DFT results

crystal, case, functional, remark, result
amorphous HfO2 with 6.7 OH/nm², "(cyclopentadienyl)tris(dimethylamido)hafnium adsorbed on a full inhibitor layer of butanethiol (bound by BuSH + OH* → C4H9S* + H2O; 3.3 per nm²), less one molecule per cell,, 1.19 nm² periodic slab model", transition-state theory on r2SCAN+rVV10, not checked against measurements; one patch of a glass that a learned potential made; with estimated vibrations, "kB T² d ln k_des/dT for molecular desorption at 250 °C 0.67 eV; log10 of the frequency factor for molecular desorption in s⁻¹ at 250 °C 19.1; 150 °C rate constant for desorption as the intact molecule, as log10(k/s⁻¹) 11.1; 250 °C rate constant for desorption as the intact molecule, as log10(k/s⁻¹) 12.6"
"methylated amorphous SiO2 as a model for SiOCH, with 2.8 Si–CH3 nm⁻² and 1.4 OH nm⁻²", "HfCl4 adsorbed on a full inhibitor layer of butylphosphonic acid (bound by BuPO3H2 + OH* → PC4H10O3* + H2O; 0.7 per nm²), 1.45 nm² periodic slab model", transition-state theory on rev-vdW-DF2//r2SCAN+rVV10, not checked against measurements; one patch of a glass that a learned potential made; the slab may have a lower form; with estimated vibrations, "kB T² d ln k_des/dT for molecular desorption at 250 °C 1.45 eV; 150 °C rate constant for desorption as the intact molecule, as log10(k/s⁻¹) 0.2; 250 °C rate constant for desorption as the intact molecule, as log10(k/s⁻¹) 3.5; 350 °C rate constant for desorption as the intact molecule, as log10(k/s⁻¹) 5.7"
a-Si3N4 with 4.3 NH2/nm² and 4.3 NH/nm², "MoO2Cl2 adsorbed on a full inhibitor layer of benzenethiol (bound by PhSH + NH2* → C6H5S* + NH3; 3.4 per nm²), less one molecule per cell,, 1.16 nm² periodic slab model", transition-state theory on optB88-vdW//r2SCAN+rVV10, not checked against measurements; one patch of a glass that a learned potential made; the slab has a lower form; with estimated vibrations, "kB T² d ln k_des/dT for molecular desorption at 400 °C 1.11 eV; 250 °C rate constant for desorption as the intact molecule, as log10(k/s⁻¹) 6.6; 400 °C rate constant for desorption as the intact molecule, as log10(k/s⁻¹) 9.0; 550 °C rate constant for desorption as the intact molecule, as log10(k/s⁻¹) 10.5"
clean W(110) surface, "MoF6 adsorbed on a full inhibitor layer of 3-hexyne (bound by hexyne → C6H9* + ½ H2; 3.4 per nm²), less one molecule per cell,, 1.48 nm² periodic slab model", transition-state theory on rev-vdW-DF2//r2SCAN+rVV10, not checked against measurements; with estimated vibrations, "kB T² d ln k_des/dT for molecular desorption at 400 °C 2.46 eV; 250 °C rate constant for desorption as the intact molecule, as log10(k/s⁻¹) -7.2; 400 °C rate constant for desorption as the intact molecule, as log10(k/s⁻¹) -1.9; 550 °C rate constant for desorption as the intact molecule, as log10(k/s⁻¹) 1.5"
amorphous Al2O3 with 7.2 OH/nm², "1-octanethiol adsorbed, 2.22 nm² periodic slab model", transition-state theory on rev-vdW-DF2//r2SCAN+rVV10, not checked against measurements; one patch of a glass that a learned potential made; the slab has a lower form, "kB T² d ln k_des/dT for molecular desorption at 250 °C 1.05 eV; 150 °C rate constant for desorption as the intact molecule, as log10(k/s⁻¹) 6.9; 250 °C rate constant for desorption as the intact molecule, as log10(k/s⁻¹) 9.4; 350 °C rate constant for desorption as the intact molecule, as log10(k/s⁻¹) 11.0; 450 °C rate constant for desorption as the intact molecule, as log10(k/s⁻¹) 12.1"
bare Ru(0001), "1-hexene adsorbed, 1.01 nm² cell", transition-state theory on rev-vdW-DF2//r2SCAN+rVV10, this method missed its lab check on desorption, "kB T² d ln k_des/dT for molecular desorption at 250 °C 1.82 eV; 150 °C rate constant for desorption as the intact molecule, as log10(k/s⁻¹) -2.4; 250 °C rate constant for desorption as the intact molecule, as log10(k/s⁻¹) 1.7; 350 °C rate constant for desorption as the intact molecule, as log10(k/s⁻¹) 4.5; 450 °C rate constant for desorption as the intact molecule, as log10(k/s⁻¹) 6.5"